First-principles data

MoS2, two-dimensional structure, +4% in-plane biaxial strain by MACE-MPA-0+D3(BJ) (machine-learned potential) → E_strained − E_unstrained 53.42 meV per atom, average in-plane stress σ2D (+ tensile, − compressive) 6.522 N/m
BaSb2O6 (P-31m), (0001)-plane biaxial strain: +2.4% by r²SCAN → E_strained − E_unstrained 14.88 meV per atom, ⟨σ∥⟩ (tension positive) 6.160 GPa
Al3PAs2 (Cmc21), -1.5% uniaxial strain along [010] by GFN1-xTB (tight binding) → E_strained − E_unstrained 1.323 meV per atom, uniaxial normal stress (compression negative) -1.310 GPa
GeSi2O6 (C222), +3% uniaxial deformation along [001], cell otherwise fixed by rigid-ion Morse (force field) → E_strained − E_unstrained 7.395 meV per atom, uniaxial normal stress (compression negative) 5.277 GPa
ordered MgGe0.5Sn0.25Si0.25N2 (P1), +0.75% shear deformation between [001] and [100] by PET-MAD-S 1.6 (machine-learned potential) → E_strained − E_unstrained 0.188 meV per atom, shear stress 0.678 GPa
ZrPtS2Se2, sheet, +1.6% biaxial strain in its plane by SevenNet-0 (machine-learned potential) → E_strained − E_unstrained 2.824 meV per atom, average in-plane stress σ2D (+ tensile, − compressive) 0.732 N/m
tetragonal BaTiO3 (P4mm), -1.5% biaxial strain in the (100) plane by GGA-PBEsol → E_strained − E_unstrained 5.205 meV per atom, ⟨σ∥⟩ (tension positive) -4.309 GPa
Nb3ZrO8 (Cmmm), (010)-plane biaxial strain: +1.2% by GGA-PBEsol → E_strained − E_unstrained 4.897 meV per atom, ⟨σ∥⟩ (tension positive) 6.089 GPa
HfSSe (P3m1), biaxially strained by +2% in the (0001) plane, cell otherwise fixed by PET-OMAD-S+D3(BJ) (machine-learned potential) → E_strained − E_unstrained 8.018 meV per atom, ⟨σ∥⟩ (tension positive) 2.891 GPa
Na2Pt (P63/mmc), +1% biaxial strain in the (10-10) plane by LDA → E_strained − E_unstrained 0.756 meV per atom, ⟨σ∥⟩ (tension positive) 0.655 GPa
ordered Mg0.5Zn0.5WO4 (P2), biaxially strained by +2% in the (001) plane, cell otherwise fixed by MACE-MPA-0 (machine-learned potential) → E_strained − E_unstrained 7.648 meV per atom, ⟨σ∥⟩ (tension positive) 4.915 GPa
In2TeS (Ima2), +4.5% shear strain between [100] and [010] by optB88-vdW → E_strained − E_unstrained 2.043 meV per atom, shear stress 0.469 GPa
Fe5B2P (I4/mcm), +4.5% biaxial strain in the (001) plane, other dimensions held by GGA-PBEsol (remark: doubtful) → E_strained − E_unstrained 51.55 meV per atom
Mg3Cd3S5Se (P3m1), +4.5% shear deformation between [1-100] and [11-20] by GGA-PBE → E_strained − E_unstrained 2.739 meV per atom, shear stress 0.779 GPa
HfO2 (Pca21), [100] axis strained uniaxially by +0.8% by PET-OMat-S (machine-learned potential) → E_strained − E_unstrained 0.645 meV per atom, uniaxial normal stress (compression negative) 2.265 GPa
SnS2 (Fd-3m), (001)-plane biaxial strain: +1% by GGA-PBE → E_strained − E_unstrained 0.937 meV per atom, ⟨σ∥⟩ (tension positive) 0.601 GPa
ordered Sn0.5Ge0.5O2 (Cmmm), [100] axis strained uniaxially by -0.8% by PET-MAD-S 1.6+D3(BJ) (machine-learned potential) → E_strained − E_unstrained 0.817 meV per atom, uniaxial normal stress (compression negative) -3.105 GPa
BiIn3O6 (R3), biaxially strained by +2% in the (0001) plane, cell otherwise fixed by GGA-PBEsol (remark: doubtful) → E_strained − E_unstrained 12.02 meV per atom
ordered Ga0.5Al0.5 (R-3m), (0001)-plane biaxial strain: -1% by PBE+D4 (remark: doubtful: the k-mesh, or the interpolation on it, may be too coarse) → E_strained − E_unstrained 1.510 meV per atom, ⟨σ∥⟩ (tension positive) -1.439 GPa
InGaAlP3 (P3m1), +2% biaxial strain in the (0001) plane by GGA-PBEsol → E_strained − E_unstrained 8.752 meV per atom, ⟨σ∥⟩ (tension positive) 3.107 GPa
SnSi5Ge6 (C2), biaxially strained by +2% in the (010) plane, cell otherwise fixed by PET-MAD-S 1.6 (machine-learned potential) → E_strained − E_unstrained 9.100 meV per atom, ⟨σ∥⟩ (tension positive) 3.080 GPa
HfZrNb2O8 (P2/m), +1.5% uniaxial strain along [010] by PET-OMAD-S (machine-learned potential) → E_strained − E_unstrained 1.655 meV per atom, uniaxial normal stress (compression negative) 3.311 GPa
Ba2TiSnO6 (Pmm2), +1.6% uniaxial strain along [001] by GGA-PBE → E_strained − E_unstrained 1.370 meV per atom, uniaxial normal stress (compression negative) 2.033 GPa
Ga2AlP3 (I-4m2), biaxially strained by +1.5% in the (001) plane, cell otherwise fixed by GGA-PBEsol → E_strained − E_unstrained 5.070 meV per atom, ⟨σ∥⟩ (tension positive) 2.737 GPa